Simulation summary

glassy Ga2O3, O atom (of a hydroxyl; neighbours Ga at 1.96 Å (which has 4 O), Ga at 2.15 Å (6 O), Ga at 2.25 Å (5 O); H at 0.979 Å; 0.98 Å from the defect) at interstitial H (charge +1; as a hydroxyl; nearest metals Ga at 2.5 Å, Ga at 2.7 Å, Ga at 2.8 Å, Ga at 2.8 Å and Ga at 2.8 Å), convolved with a 1 eV broadening function, energies calibrated on the observed peak of ZnO by r²SCAN with a full core hole (remark: such values missed their lab check; a learned potential made the glass) => O K-edge absorption onset at a cross section of 0.25 Mb 534.59 eV, absorption-weighted mean photon energy ⟨E⟩ at the O K edge from 528 to 548 eV 539.53 eV, position of the 1st of 3 absorption peaks at the O K edge 536.4 eV, absorption peak position E_peak at the O K edge (peak 2 of 3) 539.7 eV, O K-edge photoabsorption peak location (no. 3 of 3) 545.7 eV